DFT results

[DFT-HSE06] WNb4 intermetallic (space group C2/m, monoclinic): density of electronic states g(E) within roughly 0.2 eV on either side of the Fermi level = 0.941 states/eV per atom
[PET-OMat-S (machine-learned potential)] TaV2SiC4 (space group P3m1), -1% biaxial strain in the (10-10) plane: E_strain = 2.303 meV atom⁻¹, mean biaxial stress (tension positive) = -3.149 GPa
[DFT-r2SCAN] WCoPt intermetallic (space group Imm2, orthorhombic), +1% uniaxial strain parallel to [010]: lattice constant a = 2.694 Å, cell length b = 3.740 Å, lattice parameter c = 8.141 Å, density = 17.73 g cm⁻³, mean nearest-neighbour distance = 2.618 Å, distance from platinum to the closest atom in its first coordination shell = 2.628 Å
[HSE06+D3(BJ)] titanium tin platinum sulfide TiSnPtS6 (space group R3, rhombohedral), ε_biax = +1.2% in the (0001) plane (remark: without LO-TO splitting): highest-frequency Γ mode without LO–TO splitting = 343 cm^-1
[DFT (LDA)] copper cadmium aluminum selenide CuCd2AlSe4 (space group I-42m, tetragonal), lattice parameters set to CuZn2AlSe4 values: calculated direct gap E_g,dir = 0.867 eV
[LDA+U] FeVF6 (space group Fm-3m) (remark: not the ground state; doubtful: the cells may be in different spin or electronic states, so their differences needn't come from the stated change): density of electronic states g(E) within roughly 0.2 eV on either side of the Fermi level = 1.465 states/eV per atom, DOS spin polarization near E_F = 34.06 %
[DFT-PBEsol] LuNi4Sn intermetallic (space group F-43m, cubic): λ = 0.260, electron MFP at room temperature = 4.273 nm
[r2SCAN+SOC] Ta2WGe2Si4 (space group C222) (remark: doubtful: it includes the strain energy of another functional's geometry): formation energy per atom = -0.24 eV atom⁻¹
[MS0] CaZnAgGa (space group F-43m): calculated energy band gap = 0.00 eV
[DFT-r2SCAN] Al7AsP6 (space group R3m, rhombohedral) (remark: without LO-TO splitting): highest-frequency Γ mode without LO–TO splitting = 487 cm^-1
[r2SCAN+D3(BJ)] 1T-ZrTe2 (space group P-3m1), +3% uniaxial strain along [11-20]: lowest zone-centre optic mode frequency (negative when imaginary) = 103.9 cm^-1
[DD-RSH-CAM] tin sulfide SnS2 (space group Pna2_1, orthorhombic): calculated direct gap E_g,dir = 3.505 eV [measured: SnS2 (CdI2 type, P-3m1): smallest direct gap = 2.88 eV (single crystal, forbidden direct transitions, optical absorption)]
[DFT-HSE06] AsLuTe (space group P4/nmm, tetragonal): calculated energy band gap = 0.00 eV
[DFT-HSE06] ZrAuCuAl intermetallic (space group F-43m, cubic): C44 = 49.95 GPa, Voigt-Reuss-Hill Poisson ratio ν_VRH = 0.388, longitudinal wave speed c_L in a polycrystal = 4.447 km/s, aggregate shear-wave velocity V_S = 1.901 km/s, θ_D^el = 250.3 K
[DFT-PBEsol] nickel platinum silver oxide NiPtAg2O4 (space group P2/m, monoclinic), +3% uniaxial strain parallel to [010]: lowest zone-centre optic mode frequency (negative when imaginary) = 16.25 cm^-1
[r2SCAN0] CdHg2ZnTe4 (space group Pmm2): calculated direct gap E_g,dir = 1.666 eV
[DFT-HSE06] TiCo3Zn2 intermetallic (space group P4/mmm, tetragonal): formation energy per atom = 0.07 eV atom⁻¹
[DFT (LDA)] Ta10VMo intermetallic (space group C2/m, monoclinic): density of electronic states g(E) within roughly 0.4 eV on either side of the Fermi level = 1.266 states/eV per atom
[DFT-PBEsol] AgCuAl2O4 (space group P-6m2), -3.6% biaxial strain in the (0001) plane, other dimensions held: lowest zone-centre optic mode frequency (negative when imaginary) = 56.21 cm^-1, average high-frequency dielectric constant = 6.062, static refractive index n(0) averaged over directions = 2.462, birefringence Δn (n_e − n_o) = -0.299
[DFT-r2SCAN] c-BN, ε_biax = -1% in the (111) plane: E_strain = 4.363 meV atom⁻¹, mean biaxial stress (tension positive) = -11.35 GPa
[HSE12] molybdenum carbide MoC (space group Cmcm, orthorhombic), at 12 GPa (remark: without LO-TO splitting): highest-frequency Γ mode without LO–TO splitting = 596 cm^-1
[DFT-r2SCAN] Al4PAs3 (space group Amm2), at 4 GPa: volume per atom = 21.3 Å³ per atom
[DFT-r2SCAN] AuIn (space group Pm-3m): density = 12.54 g cm⁻³, mean nearest-neighbour distance = 2.993 Å, lattice constant a = 3.456 Å, ⟨d⟩ from the Au site to its 8 NNs = 2.993 Å
[HSE06+D3(BJ)] F2OTe (space group Pca2_1, orthorhombic): lowest zone-centre optic mode frequency (negative when imaginary) = 28.79 cm^-1
[DFT-r2SCAN] lutetium gallium aluminum selenide LuGaAl2Se6 (space group R3m, rhombohedral): volume per atom = 25.1 Å³ per atom
[DFT-r2SCAN] Al5As4In2P3 (space group R3m, rhombohedral): volume per atom = 23.3 Å³ per atom
[OFR2] scandium indium boride Sc3InB4 (space group Pmmm, orthorhombic): formation energy per atom = -0.72 eV atom⁻¹
[r2SCAN+rVV10] CN2Ni (space group R-3m, rhombohedral), ε_biax = -1.5% in the (0001) plane: largest atomic spin magnetic moment = 1.495 μ_B, E_strain = 2.936 meV atom⁻¹, mean biaxial stress (tension positive) = -3.302 GPa
[DFT-PBEsol] Ta4ZrRh intermetallic (space group P4/mmm, tetragonal) (remark: without LO-TO splitting): highest-frequency Γ mode without LO–TO splitting = 200 cm^-1
[DFT-r2SCAN] iron palladium carbide Fe3PdC (space group Pm-3m, cubic) (remark: without LO-TO splitting): highest-frequency Γ mode without LO–TO splitting = 692 cm^-1
[HSEsol] HfSe3Te3Zr2 (space group P3m1, trigonal), at 4.5 GPa: density of electronic states g(E) within roughly 0.2 eV on either side of the Fermi level = 0.171 states/eV per atom
[DFT-PBEsol] LaMnAsO6 (space group P312): harmonic mean of the directional hole effective masses = 3.138 m_0, G_Hill = 63.09 GPa, Hill Young's modulus E_H = 167.5 GPa, C11 = 287.3 GPa, C12 = 135.5 GPa, C13 = 103.9 GPa